When a rhombohedrally stacked H-MoTe2 bilayer (AbA/BcB from bottom to top) (under a vertical pressure of 8 GPa, sites lettered from the bottom, anions in capitals) is calculated with rev-vdW-DF2 (remark: not checked against measurements; sensitive to the choice of valence shells), the spacing of the atomic planes bounding the van der Waals gap is 2.854 Å.